## Co1 Ge1 Ni1 Si1 [Pm], 1 + 1 superlattice
rSCAN results
remark: doubtful: it includes the strain energy of another functional's geometry
enthalpy of formation: -0.30 eV/atom

## Hf1 S4 Se4 Sn3 [Pm], 4 + 4 superlattice
PBE+D3(BJ) results
enthalpy of formation: -0.68 eV/atom

## ordered Ba₀.₅Sr₀.₅PtAs₀.₅P₀.₅ [P3m1], 1 + 1 superlattice
DFT (PBE) results
remark: doubtful: it includes the strain energy of another functional's geometry
enthalpy of formation: -0.99 eV/atom

## Al1 Bi1 Ga1 Sb1 [P3m1], 2 + 2 superlattice
PET-OMat-S (machine-learned potential) results
enthalpy of formation: -0.02 eV/atom